First-principles data

[r2SCAN meta-GGA] Au₅Li₅Ge₂ (R-3m): Au 5d PDOS at E_F (states/eV/Au atom) = 0.081, Ge 4s PDOS at E_F (states/eV/Ge atom) = 0.036, Ge 4p PDOS at E_F (states/eV/Ge atom) = 0.67
[r2SCAN+rVV10] MnTaS4 (P2/m): Mn 3d PDOS at E_F (states/eV/Mn atom) = 0.35, Ta 5d PDOS at E_F (states/eV/Ta atom) = 0.56, S 3p PDOS at E_F (states/eV/S atom) = 0.19
[r2SCAN meta-GGA] Ir₃Re (P6₃/mmc): Re 5d PDOS at E_F (states/eV/Re atom) = 1.24, Ir 5d PDOS at E_F (states/eV/Ir atom) = 0.67
[r2SCAN+rVV10] Nb5Se8 (C2/m): Nb 4d PDOS at E_F (states/eV/Nb atom) = 0.54, Se 4p PDOS at E_F (states/eV/Se atom) = 0.10
[r2SCAN meta-GGA] In₂CuLa₂ (C2/m): La 5d PDOS at E_F (states/eV/La atom) = 1.01, La 4f PDOS at E_F (states/eV/La atom) = 0.11, Cu 3d PDOS at E_F (states/eV/Cu atom) = 0.13, In 5s PDOS at E_F (states/eV/In atom) = 0.023, In 5p PDOS at E_F (states/eV/In atom) = 0.81
[r2SCAN meta-GGA] Cu₂Pt₃Fe₂ (Cmmm): Fe 3d PDOS at E_F (states/eV/Fe atom) = 0.83, Pt 5d PDOS at E_F (states/eV/Pt atom) = 0.31, Cu 3d PDOS at E_F (states/eV/Cu atom) = 0.16
[r2SCAN meta-GGA] RuCo₂YC (P4/mmm): Y 4d PDOS at E_F (states/eV/Y atom) = 0.072, Co 3d PDOS at E_F (states/eV/Co atom) = 0.67, Ru 4d PDOS at E_F (states/eV/Ru atom) = 0.53, C 2p PDOS at E_F (states/eV/C atom) = 0.096
[r2SCAN meta-GGA] Ca2IrGa3 (R-3m): Ca 3d PDOS at E_F (states/eV/Ca atom) = 0.27, Ir 5d PDOS at E_F (states/eV/Ir atom) = 0.59, Ga 4s PDOS at E_F (states/eV/Ga atom) = 0.034, Ga 4p PDOS at E_F (states/eV/Ga atom) = 0.32